First-principles data

When Cl4 Mn1 Na2 (space group Pbam, No. 55) (+3% uniaxial strain along [001]) is calculated with hybrid DFT (HSE06), the largest spin moment on one atom is 4.579 μB.
We ran DFT (PBEsol) on a 2D form of S4 W1 Zr1 (+0.5% uniaxial strain in its plane, at right angles to a shortest lattice vector) and found that its calculated band gap is 0.00 eV.
When Hf1 S1 Se1 (space group P2/m, No. 10) (+2.25% biaxial strain in the (100) plane) is calculated with PET-OMat-S+D3(BJ) (machine-learned potential), the volume is 23.8 Å³ per atom.
When Hf1 N3 Nb1 Ti1 (space group P3̄m1, No. 164) (P-3m1 order with 0% unlike pairs) is calculated with DFT (r2SCAN), the density is 9.414 g/cm³, the mean distance to the nearest neighbour is 2.179 Å, the lattice constant a is 3.112 Å and the lattice constant c is 15.19 Å.
When Nb2 Re1 Zr1 (space group P2/m, No. 10) is calculated with DFT (PBEsol), the density is 11.06 g/cm³, the mean distance to the nearest neighbour is 2.736 Å, the lattice constant a is 2.907 Å, the lattice constant b is 4.539 Å, the lattice constant c is 5.383 Å and the β of the conventional cell is 101.7 °.
When Nb1 O6 Sn1 Sr2 (space group P4/mmm, No. 123) is calculated with DFT (r2SCAN), the density of states within about 0.2 eV of the Fermi level is 0.328 states/eV per atom.
When CdGeSb2Te5 (space group P3m1) (-2% biaxial strain in the (0001) plane) is calculated with rev-vdW-DF2, the strain normal to the (0001) plane is 2.247 %.
When Cr1 N2 W1 (space group Cm, No. 8) is calculated with DFT (PBEsol), the density of states within about 0.2 eV of the Fermi level is 0.555 states/eV per atom and the mean Fermi velocity is 3.765 10⁵ m/s.